DFT results

Formula, Case, Functional, Remark, Energy required to deform the sheet [eV]
"one Cr atom on free-standing pristine monolayer 1H-MoS2, at 4% biaxial tension", at the transition state for passing through, r2SCAN+rVV10, -, 4.73
"Zr adatom on a free-standing 1T-PtS2 monolayer with a nearest-neighbour S divacancy across the layer, one vacancy in the top and one in the bottom face", at the transition state for passing through, r2SCAN+rVV10, -, 1.53
"Ca adatom on a free-standing 1H-MoSe2 monolayer with two neighbouring V_Se2 column vacancies, top and bottom Se missing in each", at the transition state for passing through, r2SCAN+rVV10, -, 1.26
individual K atom on a free-standing 1H-MoSe2 membrane with a defect cut from its upper face by removing one Mo and three Se atoms bonded to it, at the transition state for passing through, r2SCAN+rVV10, -, 1.95
one In atom adsorbed on 6% biaxially tensile-strained free-standing pristine monolayer 1H-MoS2, at the transition state for passing through, r2SCAN+rVV10, -, 4.26
"lone Nb adatom on a suspended h-BN sheet, one layer thick, with one SW defect", at the transition state for passing through, r2SCAN+rVV10, the atom heals the defect, 2.10
single V atom on freestanding 1T-TiS2 monolayer with two S vacancies at nearest sites on opposite faces, at the transition state for passing through, r2SCAN+rVV10, -, 2.56
"Cs adatom on a free-standing 1T-PtSe2 monolayer with a nearest-neighbour Se divacancy across the layer, one vacancy in the top and one in the bottom face", at the transition state for passing through, r2SCAN+rVV10, -, 3.95